A Fe substitutional on Mn in Y<sub>2</sub>MnSe<sub>4</sub> (I4<sub>1</sub>/amd) (1 in 4) was studied in HSE06 (remark: doubtful), where its calculated maximum gap around the Fermi energy equals 1.611 eV and its calculated E<sub>LUMO</sub> − E<sub>HOMO</sub> equals 1.611 eV.
Within HISS, the MgAg<sub>2</sub>GeS<sub>4</sub>(100) surface (I-4) (5.6 Å film) is found to have a calculated minimum direct energy gap of 3.331 eV.
Within HSE06, Ca<sub>4</sub>Ag<sub>4</sub>BiSb<sub>3</sub> (Pm) is found to have a calculated electronic band gap of 0.41 eV.
An Ag substitutional on Mg (site 1 of 3) in ordered Mg<sub>0.375</sub>Cd<sub>0.125</sub>Zn<sub>0.5</sub>S (P3m1) (1 in 9) was studied in SOGGA (remark: doubtful), where its total magnetic moment per cell equals 0.168 μB and its largest local magnetic moment (spin contribution) equals 0.033 μB.